Computed values

According to ωB97M-V/SMD//B3LYP-D4, the intermediate in the aqueous cleavage of the Si-O bond of SiH2(SiH3)-OH (a cluster model of silicon) by acid hydrolysis with H3O⁺ (3 further explicit waters, etchant at 1 mol/L, associative path; at this point: adduct) has a Wiberg bond index of the Si–O bond to the leaving group of 0.18, an IAO net charge q(Si) of the central atom of 0.80 e and a leaving-oxygen IAO charge of -0.73 e.
According to ωB97M-V/SMD//B3LYP-D4, the fifth intermediate in the aqueous cleavage of the Si-O bond of SiF3-OGe(OH)3 (a cluster model of SiGe's oxide) by water (helped by H3PO4) (3 further explicit waters, etchant at 1 mol/L, associative path; at this point: adduct) has a Wiberg bond index of the Si–O bond to the leaving group of 0.38.
At the ωB97M-V/SMD//B3LYP-D4 level, the third transition state in the aqueous cleavage of the Si-O bond of Si(OH)2F-OSi(OH)3 (a cluster model of SiO2) by water (helped by HF) (3 further explicit waters, etchant at 1 mol/L, associative path; at this point: Si-O breaks) shows a Wiberg bond index of the Si–O bond to the leaving group of 0.19, an IAO net charge q(Si) of the central atom of 1.97 e and a leaving-oxygen IAO charge of -0.89 e.
According to ωB97M-V/SMD//B3LYP-D4, the second intermediate in the aqueous cleavage of the Si-O bond of SiF3-OZr(OH)3 (a cluster model of a silicate of Zr) by water (3 further explicit waters, in pure water, associative path; at this point: adduct) has a Wiberg bond index of the Si–O bond to the leaving group of 0.63, an IAO net charge q(Si) of the central atom of 2.01 e and a leaving-oxygen IAO charge of -0.84 e.
According to ωB97M-V/SMD//B3LYP-D4, the fifth intermediate in the aqueous cleavage of the Si-O bond of Si(NH2)3-OSiH3 (a cluster model of silicon oxynitride) by H2PO4⁻ (3 further explicit waters, etchant at 1 mol/L, associative path; at this point: adduct) has a Wiberg bond index of the Si–O bond to the leaving group of 0.56, an IAO net charge q(Si) of the central atom of 1.75 e and a leaving-oxygen IAO charge of -1.04 e.
According to ωB97M-V/SMD//B3LYP-D4, the third transition state in the aqueous cleavage of the Si-O bond of Si(OSiH3)(OH)F-OSiH3 (a cluster model of SiO2) by HF with H3PO4 (3 further explicit waters, etchant at 1 mol/L, its parts already together, associative path; at this point: Si-O breaks) has a Wiberg bond index of the Si–O bond to the leaving group of 0.22, an IAO net charge q(Si) of the central atom of 2.01 e and a leaving-oxygen IAO charge of -0.86 e.
At the ωB97M-V/SMD//B3LYP-D4 level, the second transition state in the aqueous cleavage of the Si-O bond of Si(OSiH3)F2-OSiH3 (a cluster model of SiO2) by acid hydrolysis with H3O⁺ (2 further explicit waters, etchant at 1 mol/L, associative path; at this point: H transfer) shows a Wiberg bond index of the Si–O bond to the leaving group of 0.73, an IAO net charge q(Si) of the central atom of 2.00 e and a leaving-oxygen IAO charge of -1.02 e.
According to ωB97M-V/SMD//B3LYP-D4, the first intermediate in the aqueous cleavage of the Si-O bond of SiF3-OAl(OH)2(H2O) (a cluster model of a silicate of Al) by HF2⁻ (3 further explicit waters, etchant at 1 mol/L, associative path; at this point: adduct) has a Wiberg bond index of the Si–O bond to the leaving group of 0.77, an IAO net charge q(Si) of the central atom of 2.04 e and a leaving-oxygen IAO charge of -1.08 e.
At the ωB97M-V/SMD//B3LYP-D4 level, the third intermediate in the aqueous cleavage of the Si-O bond of Si(OSiH3)3-OH (a cluster model of SiO2) by water (helped by H2PO4⁻) (3 further explicit waters, etchant at 1 mol/L, associative path; at this point: adduct) shows a Wiberg bond index of the Si–O bond to the leaving group of 0.39, an IAO net charge q(Si) of the central atom of 1.87 e and a leaving-oxygen IAO charge of -0.71 e.
At the ωB97M-V/SMD//B3LYP-D4 level, the fifth transition state in the aqueous cleavage of the Si-O bond of SiF3-OAl(OH)3⁻ (a cluster model of a silicate of Al) by HF with H3O⁺ (3 further explicit waters, etchant at 1 mol/L, its parts already together, associative path; at this point: Si-O breaks) shows a Wiberg bond index of the Si–O bond to the leaving group of 0.06, an IAO net charge q(Si) of the central atom of 2.04 e and a leaving-oxygen IAO charge of -0.92 e.
According to ωB97M-V/SMD//B3LYP-D4, the third intermediate in the aqueous cleavage of the Si-O bond of Si(OH)F2-OSiH3 (a cluster model of SiO2) by F⁻ (4 further explicit waters, etchant at 1 mol/L, associative path; at this point: adduct) has a Wiberg bond index of the Si–O bond to the leaving group of 0.47, an IAO net charge q(Si) of the central atom of 1.92 e and a leaving-oxygen IAO charge of -0.98 e.
According to ωB97M-V/SMD//B3LYP-D4, intermediate II of the aqueous-phase hydrolysis of Si–O in Si(OH)F2–OSiH3 (SiO2 cluster) (4 further explicit waters, in pure water, associative path; at this point: adduct) has a Wiberg bond index of the Si–O bond to the leaving group of 0.68, an IAO net charge q(Si) of the central atom of 1.95 e and a leaving-oxygen IAO charge of -1.03 e.
According to ωB97M-V/SMD//B3LYP-D4, the first transition state in the aqueous cleavage of the Si-O bond of Si(OSiH3)(OH)2-OH (a cluster model of SiO2) by F⁻ with NH4⁺ (3 further explicit waters, etchant at 1 mol/L, its parts already together, associative path; at this point: Si-F forms) has a Wiberg bond index of the Si–O bond to the leaving group of 0.70, an IAO net charge q(Si) of the central atom of 1.92 e, a leaving-oxygen IAO charge of -0.88 e and a forming-bond Si–F Wiberg index of 0.19.
At the ωB97M-V/SMD//B3LYP-D4 level, the first intermediate in the aqueous cleavage of the Si-O bond of Si(OSiH3)2(OH)-OH (a cluster model of SiO2) by HF with H3PO4 (3 further explicit waters, etchant at 1 mol/L, its parts already together, associative path; at this point: adduct) shows a Wiberg bond index of the Si–O bond to the leaving group of 0.66, an IAO net charge q(Si) of the central atom of 1.90 e, a leaving-oxygen IAO charge of -0.85 e and a WBI of the newly formed Si–F bond of 0.47.
At the ωB97M-V/SMD//B3LYP-D4 level, Int-1 of the acidic (H3O⁺) hydrolysis of Si–O in the SiO2 model cluster Si(OH)F2–OSiH3 (aqueous) (1 further explicit water, etchant at 1 mol/L, associative path; at this point: adduct) shows a Wiberg bond index of the Si–O bond to the leaving group of 0.73, an IAO net charge q(Si) of the central atom of 2.02 e and a leaving-oxygen IAO charge of -1.02 e.
According to ωB97M-V/SMD//B3LYP-D4, aqueous Si(CH3)2-O in the ring Si(CH3)2O(SiH2O)3 (before any attack on the bond shown by the dash) has a Wiberg bond index of the Si–O bond to the leaving group of 0.71, an IAO net charge q(Si) of the central atom of 1.72 e, a leaving-oxygen IAO charge of -1.01 e, a HOMO eigenvalue of -10.355 eV and a lowest unoccupied MO energy (orbital may be spatially diffuse) of 0.922 eV.
At the ωB97M-V/SMD//B3LYP-D4 level, the fourth transition state in the aqueous cleavage of the Si-O bond of SiF3-OSiH3 (a cluster model of SiO2) by F⁻ (6 further explicit waters, etchant at 1 mol/L, associative path; at this point: H transfer) shows a Wiberg bond index of the Si–O bond to the leaving group of 0.42, an IAO net charge q(Si) of the central atom of 1.96 e and a leaving-oxygen IAO charge of -0.91 e.
At the ωB97M-V/SMD//B3LYP-D4 level, the first transition state in the aqueous cleavage of the Si-O bond of Si(CF3)(OH)2-OSiH3 (a cluster model of a low-k film or a silane's monolayer) by acid hydrolysis with H3O⁺ (3 further explicit waters, etchant at 1 mol/L, associative path; at this point: Si-O forms) shows a Wiberg bond index of the Si–O bond to the leaving group of 0.73, an IAO net charge q(Si) of the central atom of 1.77 e, a leaving-oxygen IAO charge of -1.01 e and a forming-bond Si–O Wiberg index of 0.20.
At the ωB97M-V/SMD//B3LYP-D4 level, Int-1 of the acidic (H3O⁺) hydrolysis of Si–O in the SiO2 model cluster SiF3–OSiH3 (aqueous) (1 further explicit water, etchant at 1 mol/L, associative path; at this point: adduct) shows a Wiberg bond index of the Si–O bond to the leaving group of 0.68, an IAO net charge q(Si) of the central atom of 2.06 e and a leaving-oxygen IAO charge of -0.98 e.
At the ωB97M-V/SMD//B3LYP-D4 level, the second transition state in the aqueous cleavage of the Si-O bond of SiF3-OAl(OH)2(H2O) (a cluster model of a silicate of Al) by HF with H3O⁺ (3 further explicit waters, etchant at 1 mol/L, its parts already together, associative path; at this point: 2 H transfers) shows a Wiberg bond index of the Si–O bond to the leaving group of 0.69, an IAO net charge q(Si) of the central atom of 2.04 e and a leaving-oxygen IAO charge of -0.97 e.
At the ωB97M-V/SMD//B3LYP-D4 level, the first intermediate of Si-O bond rupture by H2O in Si(OH)F2-OSiH3 (cluster representation of SiO2) in aqueous solution (6 further explicit waters, in pure water, associative path; at this point: adduct) shows a Wiberg bond index of the Si–O bond to the leaving group of 0.69, an IAO net charge q(Si) of the central atom of 1.97 e and a leaving-oxygen IAO charge of -1.03 e.
According to ωB97M-V/SMD//B3LYP-D4, the fourth intermediate in the aqueous cleavage of the Si-O bond of Si(OH)F2-OSiH3 (a cluster model of SiO2) by F⁻ (4 further explicit waters, etchant at 1 mol/L, associative path; at this point: adduct) has a Wiberg bond index of the Si–O bond to the leaving group of 0.31, an IAO net charge q(Si) of the central atom of 1.94 e and a leaving-oxygen IAO charge of -0.84 e.
At the ωB97M-V/SMD//B3LYP-D4 level, the third transition state in the aqueous cleavage of the Si-O bond of Si(OSiH3)(OH)2-OSiH3 (a cluster model of SiO2) by acid hydrolysis with H3O⁺ (6 further explicit waters, etchant at 1 mol/L, associative path; at this point: Si-O breaks and H transfer) shows a Wiberg bond index of the Si–O bond to the leaving group of 0.34, an IAO net charge q(Si) of the central atom of 1.88 e and a leaving-oxygen IAO charge of -0.84 e.
According to ωB97M-V/SMD//B3LYP-D4, the fifth transition state in the aqueous cleavage of the Si-O bond of SiF3-OSi(OH)3 (a cluster model of SiO2) by H3PO4 (4 further explicit waters, etchant at 1 mol/L, associative path; at this point: Si-O breaks) (remark: the vibrations don't confirm a saddle) has a Wiberg bond index of the Si–O bond to the leaving group of 0.07, an IAO net charge q(Si) of the central atom of 2.01 e and a leaving-oxygen IAO charge of -0.90 e.